Computed values

| formula | symmetry | theory | result |
|---|---|---|---|
| PdRhZr₄ | P4/mcc, #124 | DFT-r2SCAN | energy of formation -0.5 eV per atom |
| Zr₅Y | Amm2, #38 | DFT-r2SCAN | permittivity at 633 nm (ε1) -2.3; permittivity at 633 nm (ε2) 28 |
| Zr2Mo | C2/m | DFT-r2SCAN | interband ε2 (0.5 eV) 80; interband ε2 (0.75 eV) 64; interband ε2 (1 eV) 40; interband ε2 (1.25 eV) 28; interband ε2 (1.5 eV) 23; interband ε2 (2 eV) 21 |
| Ga₄Ta₂Y | I4/mmm, #139 | DFT-r2SCAN | unscreened plasma energy of free electrons 3.74 eV; least unscreened plasma energy over polarisations 3.48 eV; lowest plasmon 16.91 eV; sunlight absorbed by an opaque piece 47 %; daylight through a 10 nm film 25 %; width of hyperbolic range 0.00 eV |